Calculated properties

## elementary step CH₃CH₂OH* → CH₃CH₂O* + H* on CH₂CHCH₂-covered Ir(111) with 2.9 preadsorbed CH₂CHCH₂ per nm², lateral cell area: 1.03 nm²
optB88-vdW//rev-vdW-DF2 results
remark: the same calculation in rev-vdW-DF2 missed its lab check on clean surfaces' barriers; any barrier to entering the layer is left out
transition-state energy referenced to the vapor-phase reactant: 0.08 eV

## reaction chd* → cyclo[CH2CHCHCHCHCH]* + H* on Rh(111) precovered with 1.9 (MeCp) per nm², 1.57 nm² cell, chd: 1,3-cyclohexadiene
r2SCAN+rVV10//rev-vdW-DF2 results
remark: the same calculation in rev-vdW-DF2 missed its lab check on clean surfaces' barriers; any barrier to entering the layer is left out; the saddle is mainly another motion than the bond's breaking; the slab's lower magnetic state isn't used
transition-state energy referenced to the vapor-phase reactant: -2.15 eV

## formation of CH₃* and OH* from CH₃OH* on molybdenum (110) precovered with PF₃ at an areal density of 3.6 × 10¹⁴ cm⁻², lateral cell area: 1.12 nm²
rev-vdW-DF2 results
remark: this method missed its lab check on clean surfaces' barriers; any barrier to entering the layer is left out
transition-state energy referenced to the vapor-phase reactant: -0.07 eV

## the reaction Ru(CH2CHCH2)2(cod)* → Ru(cyclo[CCH2CH2CHCHCH2CH2CH])(CH2CHCH2)2* + H* on Ru(0001) precovered with 10.1 H per nm², 1.59 nm² cell, cod: 1,5-cyclooctadiene
rev-vdW-DF2 results
remark: this method missed its lab check on clean surfaces' barriers; the search may have missed a lower arrangement of the layer; any barrier to entering the layer is left out
transition-state energy referenced to the vapor-phase reactant: -0.07 eV